Computed values

C10H14B2Cl4N2O4Pt (P-1); r2SCAN+rVV10; calculated energy gap: 2.29 eV
Sr8Rh3IrO16 (strontium rhodium iridium oxide) (I-4), 193Ir Mössbauer spectrum; r2SCAN meta-GGA; Ir isomer shift relative to Ir metal: -0.37 mm/s